Calculated properties

- rhombohedral InSe(0001) contacted by Ta2C(0001): r²SCAN+rVV10 with HSE06 band edges (remark: this method failed a lab check: a barrier's change between two metals on one substrate) n-type barrier height 0.571 eV, p-type barrier height 0.553 eV
- AlInP2(100) [zincblende (110)] contacted by IrO2(100), lattice match 2: r²SCAN+rVV10 with HSE06 band edges (remark: this method failed a lab check: a barrier's change between two metals on one substrate) n-type barrier height 1.64 eV, p-type barrier height 0.546 eV
- GaGeTe(0001) contacted by HfTe3(001): r²SCAN+rVV10 with HSE06 band edges (remark: this method failed a lab check: a barrier's change between two metals on one substrate) n-type barrier height 1.02 eV, p-type barrier height -0.214 eV
- AuI(001) contacted by Hf2Te(001): r²SCAN+rVV10 with HSE06 band edges (remark: this method failed a lab check: a barrier's change between two metals on one substrate) n-type barrier height 1.48 eV, p-type barrier height 0.620 eV
- ilmenite-type CaSnO3(0001) contacted by Ag(111): r²SCAN+rVV10 with HSE06 band edges (remark: this method failed a lab check: a barrier's change between two metals on one substrate) n-type barrier height 1.66 eV, p-type barrier height 3.14 eV
- Zr5Si3 in contact with CdZnTe2(110): r²SCAN with HSE06 band edges (remark: this method failed a lab check: a barrier's change between two contacts on one III–V crystal; this method failed a lab check: a barrier's change between two nitrides or other such compounds on Si or Ge) n-type barrier height 0.239 eV, p-type barrier height 1.24 eV
- P63/mmc Mg(10-11) on C2/c Y2SiO5(10-1): r²SCAN+rVV10 with HSE06 band edges (remark: this method failed a lab check: a barrier's change between two metals on one substrate) n-type barrier height 1.27 eV, p-type barrier height 5.29 eV
- LiB3O5(100) contacted by FeAl6(100): r²SCAN+rVV10 with HSE06 band edges (remark: this method failed a lab check: a barrier's change between two metals on one substrate) n-type barrier height 1.90 eV, p-type barrier height 6.52 eV
- Sr3V2O8(0001) contacted by tetragonal MoO2(100), lattice match 2: r²SCAN+rVV10 with HSE06 band edges (remark: this method failed a lab check: a barrier's change between two metals on one substrate) n-type barrier height 4.45 eV, p-type barrier height 0.779 eV
- P42/mnm IrO2(100) on Cc Ga2Se3(010), fit 2: r²SCAN+rVV10 with HSE06 band edges (remark: this method failed a lab check: a barrier's change between two metals on one substrate) n-type barrier height 1.38 eV, p-type barrier height 0.681 eV
- CaMg2Sb2(0001) contacted by Mo2C(010): r²SCAN+rVV10 with HSE06 band edges (remark: this method failed a lab check: a barrier's change between two metals on one substrate) n-type barrier height 0.594 eV, p-type barrier height 0.581 eV
- SrSb2O6(10-11) contacted by NiAl(111): r²SCAN+rVV10 with HSE06 band edges (remark: this method failed a lab check: a barrier's change between two metals on one substrate) n-type barrier height 1.08 eV, p-type barrier height 3.77 eV
- polar orthorhombic hafnia-type ZrO2(110) covered by Rh(001): r²SCAN+rVV10 with HSE06 band edges n-type barrier height 2.51 eV
- Yb in contact with GaAs(110): r²SCAN with HSE06 band edges (remark: this method failed a lab check: a barrier's change between two contacts on one III–V crystal; this method failed a lab check: a barrier's change between two nitrides or other such compounds on Si or Ge) n-type barrier height 0.407 eV, p-type barrier height 0.819 eV; vs experiment: Yb on GaAs: Schottky barrier for electrons 0.67 eV (film, 1e+16 carriers per cm³, MOCVD-grown GaAs, metal deposited in UHV, I-V)
- Te2SO7(010) contacted by HfC(100): r²SCAN+rVV10 with HSE06 band edges (remark: this method failed a lab check: a barrier's change between two metals on one substrate) n-type barrier height 1.50 eV, p-type barrier height 3.32 eV
- monolayer PtTe2 on NbN(100): r²SCAN+rVV10 with HSE06 band edges (remark: this method failed a lab check: a barrier's change between two contacts, against spectra) n-type barrier height 0.569 eV, p-type barrier height 0.0821 eV